Formula, Space group, System, Method, Work function [eV]
orthorhombic Ga3Sc7N2, #65, "(110) face, a half layer of Ga termination above Sc", r2SCAN, 3.51